[r2SCAN+rVV10] NaCdInBi2 (P2/m): bulk modulus = 27 GPa
[r2SCAN+rVV10] Bi2PdHfO6 (P2_1/c): volume = 14 Å³/atom
[r2SCAN+rVV10] Ag2GeRuS4 (P2/m), treated as non-magnetic: volume = 20 Å³/atom
[r²SCAN] NiTiSiO5 (Pnma): volume = 11 Å³/atom